compound	symmetry	theory	result
tetragonal YCsTe4	P4/nbm	r2SCAN+rVV10	band gap pressure coefficient -26.4 meV/GPa; computed band gap volume deformation potential 0.78 eV; computed dE_g^dir/d ln V 1.28 eV; B 29.7 GPa
triclinic C15H8Br2N2	P-1	r2SCAN+rVV10	band gap pressure coefficient -221 meV/GPa; computed band gap volume deformation potential 2.01 eV; computed dE_g^dir/d ln V 1.97 eV; B 9.1 GPa
trigonal SrGeSeO6	P-31c	r2SCAN meta-GGA	band gap pressure coefficient 53.8 meV/GPa; computed band gap volume deformation potential -6.10 eV; computed dE_g^dir/d ln V -6.14 eV; B 113 GPa
rhombohedral Sc4Sr3O9	R3	r2SCAN meta-GGA	band gap pressure coefficient 22.9 meV/GPa; computed band gap volume deformation potential -3.04 eV; computed dE_g^dir/d ln V -2.45 eV; B 133 GPa
monoclinic NbI3	C2/m	r2SCAN+rVV10	band gap pressure coefficient -53.6 meV/GPa; computed band gap volume deformation potential 0.72 eV; computed dE_g^dir/d ln V 0.72 eV; slope of ln(magnetic moment) vs. ln(volume) 0.38; B 13.4 GPa
AgMgNiF6	C2/c	r2SCAN+U	band gap pressure coefficient -18.5 meV/GPa; computed band gap volume deformation potential 1.43 eV; computed dE_g^dir/d ln V 1.57 eV; slope of ln(magnetic moment) vs. ln(volume) 0.01; B 77.5 GPa
triclinic CsHPO3F	P-1	r2SCAN meta-GGA	band gap pressure coefficient 205 meV/GPa; computed band gap volume deformation potential -3.20 eV; computed dE_g^dir/d ln V -3.20 eV; B 15.6 GPa
monoclinic InBi2Se4Cl	C2/m	r2SCAN+rVV10	band gap pressure coefficient -82.9 meV/GPa; computed band gap volume deformation potential 2.39 eV; computed dE_g^dir/d ln V 1.83 eV; B 28.8 GPa